| compound | space group | method | formation energy [eV/atom] |
|---|---|---|---|
| LiLaTe2 | P3m1 | PBEsol | -1.31 |
| monoclinic Mg₂Al₃GaO₈ | Cm, monoclinic | LDA | -3.11 |
| triclinic InPSSe₃ | P1, triclinic | PET-OMAD-S (machine-learned potential) | -0.27 |
| AgPb2Br5 | C2/c | r2SCAN | -1.03 |